Calculated properties

Crystal; Space group; Functional; Result
tetragonal MgCuO2; I41/amd; HSE06; calculated band-gap energy 3.05 eV
cubic Zn23Dy6; Fm-3m; r2SCAN; "reflectance at a wavelength of 450 nm 58 %; reflectance at a wavelength of 550 nm 59 %; reflectance at a wavelength of 633 nm 60 %; reflectance at a wavelength of 650 nm 60 %"